tetragonal SrTiO3 in I4/mcm, substitutional Co on the Ti site, charge -1, spin 2, about C1 symmetry, nucleus: Co with 6 O at 1.85 to 2.03 Å, part of the defect and with the most spin by r²SCAN on HSE06 geometries (remark: transition-metal guests' couplings missed their lab check; the ground state is unsure; some of the distortion may be the host's own; the orbital term is left out, and may be large; in a test radical the isotropic part was over 25% off the all-electron value) => isotropic ⁵⁹Co hyperfine coupling a -133 MHz, axial ⁵⁹Co hyperfine coupling b (A∥ = a + 2b) 40.8 MHz
Si2N2O in Cmc21, substitutional Co on the Si site, charge 0, spin 5/2, about C1 symmetry, nucleus: Co with 1 O at 1.78 Å and 3 N at 1.81 to 1.84 Å, part of the defect and with the most spin by hybrid DFT (HSE06) (remark: transition-metal guests' couplings missed their lab check; the orbital term is left out, and may be large) => isotropic ⁵⁹Co hyperfine coupling a -132 MHz, axial ⁵⁹Co hyperfine coupling b (A∥ = a + 2b) -6.19 MHz